DFT results

GGA-PBEsol gives Al6PN5 in Cm a mean distance from Al to its 3 nearest neighbours of 1.922 Å.

GGA-PBEsol predicts that Al5InGa2N6As2 in Imm2 has a mean distance from Al to its 3 nearest neighbours of 1.960 Å.